r2SCAN+rVV10//rev-vdW-DF2 run on Ru(CO)₂ on Ru(0001) with 9.8 preadsorbed O atoms per nm², supercell area of 1.02 nm² (remark: the same calculation in rev-vdW-DF2 missed its lab check on clean surfaces; a ligand is bound by another atom than usual) finished: adsorption energy difference from the bare surface (positive if weaker) = 1.06 eV